Calculated properties

Task: estimate the DFT (PBEsol) result for the band of the rock of CH2 bonded to C and Si (mixed with the rock of CH2 bonded to two C; one mode per cell) at the reacting site after the step N-H* + Si(nPr)(OMe)3 → N-Si(nPr)(OMe)2* + MeOH on NH2/NH-terminated β-Si3N4(0001) (6.0 NH2 nm⁻², 6.0 NH nm⁻²) (cell covering 1.5 square nanometres) (remark: not checked against measurements; the product may have lower forms; rough, from few k-points).
Answer: total in-plane IR intensity per cell (both components added) 40 km/mol